Simulation summary

With r2SCAN meta-GGA, we obtain for K6VBiTe3 (space group P63mc) (remark: the magnetic order is undecided) a largest local moment of 2.14 μB, a saturation magnetization of 0.05 T and an energy of the lowest non-ferromagnetic order relative to the ferromagnetic state of 1 meV per magnetic atom.